According to HSEsol, Al2NP (P3m1) has a calculated band gap of 0.2 eV. At the LDA level, CoNbSe4 (P-6m2) shows a calculated band gap of 0.0 eV. According to LDA, a free-standing 2D crystal of GeBi2SeTe3 has a calculated band gap of 0.2 eV. According to PBE0, ordered Sn0.375Si0.125Ge0.5 (P3m1) (biaxially strained by -1.2% in the (11-20) plane) (remark: doubtful: the step to a band edge, which was taken from another method's bands, may not hold here) has a calculated band gap of 0.7 eV. According to GGA-PBE, Ni2W3 (P4/mmm) has a calculated band gap of 0.0 eV. At the PBEsol+D3(BJ) level, AuInSeTe (P3m1) (at 4 GPa) shows a calculated band gap of 0.0 eV. According to LDA, ordered Mg0.5Cd0.5S (P3m1) (-3% uniaxial strain parallel to [11-20]) has a calculated band gap of 1.6 eV. At the vdW-DF level, WTiO5 (Amm2) (under biaxial strain of +2.4% in the (010) plane, other dimensions fixed) shows a calculated band gap of 0.0 eV. At the GW (G0W0@PBE) level, zinc-blende aluminum phosphide shows a calculated band gap of 2.3 eV. In experiments on it, the band gap is 2.45 eV (300 K, indirect). According to GGA-PBE, TaCo6GeSi (P-6) (ferromagnetically ordered) has a calculated band gap of 0.0 eV. At the rSCAN level, Mo2CrN3 (P-3m1) (at 1.5 GPa) shows a calculated band gap of 0.0 eV. According to HSE, Na3PAs2Br2 (Fmm2) has a calculated band gap of 1.2 eV. According to PW91, a free-standing 2D crystal of ScSbSe2Te has a calculated band gap of 0.6 eV. At the GFN1-xTB (tight binding) level, Ge2C (P-3m1) shows a calculated band gap of 0.0 eV. According to PBE0@PBE, a free-standing 2D crystal of PbI2 (lead(II) iodide) (strained -1% along both in-plane axes) has a calculated band gap of 4.0 eV. According to HSEsol, ScAlN2 (Cm) has a calculated band gap of 1.9 eV. According to LDA, 1T-hafnium disulfide (sheared by +1.12% between the [1-100] and [0001] axes) has a calculated band gap of 0.8 eV. As measured, unstrained HfS2 (P-3m1) has a band gap of 1.9 eV. According to GGA-PBEsol, Al4CuMgO8 (F-43m) (+1% uniaxial strain parallel to [001]) has a calculated band gap of 0.0 eV. According to PBE0@PBE, AlIn2As3 (I-4m2) has a calculated band gap of 1.5 eV. At the PW91 level, GaIn2P3 (I-4m2) shows a calculated band gap of 0.8 eV. According to HSE06@PBE, K4SbTaO6 (P3) (-4.5% uniaxial strain along [0001]) has a calculated band gap of 4.4 eV. According to rev-vdW-DF2, ordered Hf0.75Ti0.25O2 (P4/mmm) has a calculated band gap of 1.4 eV. According to HSE, ZrCrN2 (P4/mmm) has a calculated band gap of 0.0 eV. At the GGA-PBE level, Pb2AsTaO6 (Pmm2) shows a calculated band gap of 0.2 eV. At the GGA-PBE level, Cu3Mg2O5 (Imm2) shows a calculated band gap of 0.7 eV. According to PW91, cubic PTO (external pressure of 3 GPa) has a calculated band gap of 1.6 eV. At the HSE06@PBE level, 3R-molybdenum disulphide shows a calculated band gap of 1.3 eV. At the LDA level, ZrNBr (zirconium nitride bromide) (Cmmm) (external pressure of 6 GPa) shows a calculated band gap of 0.0 eV. At the WC level, a sheet of Sc4S3Se3 shows a calculated band gap of 1.5 eV. According to RPBE, a free-standing 2D crystal of AsSbSTe2 (strained +0.8% along both in-plane axes) has a calculated band gap of 0.8 eV. According to GGA-PBEsol, L12 TiZn3 (Pm-3m) has a calculated band gap of 0.0 eV. According to HSEsol, In2Sc2YN5 (Immm) (biaxially strained by -0.8% in the (001) plane) has a calculated band gap of 2.0 eV.